Within DFT (LDA), Sc₂Cu₃RhSi₄ (C222, orthorhombic) (remark: doubtful: it includes the strain energy of another functional's geometry) is found to have a mixing energy relative to ScRh₂Si₂ and ScCu₂Si₂ in the I4/mmm structure of 25.34 meV atom⁻¹.